HSE predicts that CuRu2(P2O7)2 [#2] has a calculated direct band gap of 0.59 eV.

HSE gives Cs2NaLuBi2 [#72] a calculated direct band gap of 1.74 eV, a calculated band gap in the presence of spin-orbit coupling of 1.13 eV and a calculated Eg^dir (with SOC) of 1.42 eV.

HSE gives SrPtF6 [R-3m] a calculated direct band gap of 4.87 eV, a calculated band gap in the presence of spin-orbit coupling of 4.54 eV and a calculated Eg^dir (with SOC) of 4.58 eV.

HSE gives Tl2Ni(H2P2O7)2·2H2O [#2] a calculated direct band gap of 5.93 eV and a calculated band gap in the presence of spin-orbit coupling of 5.64 eV.

As measured, Pb7Bi4Se13 (C2/m) has a band gap of 0.29 eV (monoclinic). HSE gives Pb7Bi4Se13 [#12] a calculated direct band gap of 0.95 eV, a calculated band gap in the presence of spin-orbit coupling of 0.33 eV and a calculated Eg^dir (with SOC) of 0.33 eV.

HSE gives NaMgHgSb [F-43m] a calculated direct band gap of 0.77 eV, a calculated band gap in the presence of spin-orbit coupling of 0.24 eV and a calculated Eg^dir (with SOC) of 0.53 eV.

HSE gives Ba2Ti3S8 [#12] a calculated direct band gap of 1.58 eV and a calculated band gap in the presence of spin-orbit coupling of 1.57 eV.

HSE predicts that Sr2FeN2 [#12] has a calculated direct band gap of 1.70 eV.

HSE gives NaFeI4 [#82] a calculated direct band gap of 2.43 eV and a calculated band gap in the presence of spin-orbit coupling of 2.26 eV.

HSE gives Cu5Zn4Te3O18 [#15] a calculated direct band gap of 2.83 eV and a calculated band gap in the presence of spin-orbit coupling of 2.77 eV.

r²SCAN predicts that La2YCuS5 [#62] has a calculated direct band gap of 0.90 eV.

HSE gives C9H13N3O3 [#2] a calculated direct band gap of 3.52 eV and a calculated band gap in the presence of spin-orbit coupling of 3.51 eV.